Calculated properties

| Formula | Space group | Functional | Magnetization M [Bohr magnetons per atom] |
|---|---|---|---|
| copper thiophosphate (Cu3PS4) | I-42m, tetragonal | DFT (r2SCAN) | 0.00 |
| AuLaN2 | P2/m, monoclinic | DFT (r2SCAN) | 0.00 |
| Na2Rb | Fd-3m, cubic | DFT (r2SCAN) | 0.00 |
| NbTi3LaN5 | Pmm2, orthorhombic | DFT (r2SCAN) | 0.00 |